First-principles data

When one Au atom on free-standing monolayer h-BN with a single N vacancy (where it lands from above) is calculated with r²SCAN+rVV10, the q_Bader(Au) is -0.59 e, the μ_Au (Hirshfeld) is 0.00 Bohr magnetons, the total magnetic moment is 0 Bohr magnetons and the d_min(Au–B) is 2.23 Å.